Computed values

Calculations on Sn2SiSe3S [Cm] (Cm order with 39% unlike pairs) with DFT (LDA) (remark: doubtful: it includes the strain energy of another functional's geometry) yield a relative energy vs. the Cm ordering with 56% heteroatomic pairs of 5.683 meV atom⁻¹.